First-principles data

crystal; space group; system; theory; volume [A^3/atom]
tetragonal K2PtI4Br2; I4/mmm, #139; -; r²SCAN+rVV10; 35.2
orthorhombic LiMgAu; Pnma, #62; -; DFT-r2SCAN; 17.1
V2OsIr2Zn; P-4m2; -; DFT-r2SCAN; 13.6
tetragonal Na2MgMoO5; P4/nmm, #129; -; DFT-r2SCAN; 13.4
triclinic Ni9Si2O15; P1, #1; -; r²SCAN+U; 9.9
rhombohedral FeMoF6; R-3, #148; -; r²SCAN+U; 13.2
Na2ZnAu2Te3; P63mc; -; DFT-r2SCAN; 27.3
cubic CuGaCr4O8; F-43m, #216; -; r²SCAN+U; 10.3
LiNi2CrO4; Imma; -; r²SCAN+U; 8.8
orthorhombic Ca3As4; Fdd2, #43; -; DFT-r2SCAN; 24.8
tetragonal Mn2FePd5As; I-4m2, #119; -; DFT-r2SCAN; 15.3
tetragonal Cs2Ag2F9; P422, #89; -; DFT-r2SCAN; 21.6
tetragonal Ac2Al2VO7Br; P4bm, #100; -; r²SCAN+U; 15.4
tetragonal LiFeSiO4; I-4, #82; -; r²SCAN+rVV10; 11.9
Ni6AlP2; P-62m; -; DFT-r2SCAN; 11.2
hexagonal KPtAs; P6_3/mmc, #194; no spin; DFT-r2SCAN; 26.0